Simulation summary

Crystal	Symmetry	System	Theory	Remark	Result	experiment
Cd2Zn2SeTe3	P3m1	-	PET-OMat-S (machine-learned potential)	-	bulk modulus 39 GPa	-
AlBAsSb	Pmm2	-	BEEF-vdW	-	DOS near E_F (about ±0.2 eV) 0.056 states/eV per atom	-
MnCo2Al	Fm-3m	-	HSE06	doubtful; without LO-TO splitting	highest optical phonon frequency at Γ 292 1/cm	-
trigonal BaMnWO₆	P312	-	PBEsol+U	-	net magnetic moment μ 0.3 μB per atom	-
rhombohedral AlInS₂	R-3m	-	PBEsol	without LO-TO splitting	highest optical phonon frequency at Γ 392 1/cm	-
trigonal Zn₂SeTe	P3m1	external pressure of 0.5 GPa	HSE06	-	calculated lowest direct bandgap 1.464 eV	ZnSe0.5Te0.5 (alloy, F-43m) at ambient pressure: band gap 2.3 eV
rhombohedral RbNaSn₂Cl₆	R3	-	r2SCAN	-	formation energy per atom -1.5 eV per atom	-
tetragonal SrMoO₄	-	(001) in-plane biaxial strain of +1.5%	PBEsol	-	E(ε) − E(0) 2.688 meV atom⁻¹; average of the two in-plane principal stresses (tension taken as positive) 1.939 GPa	-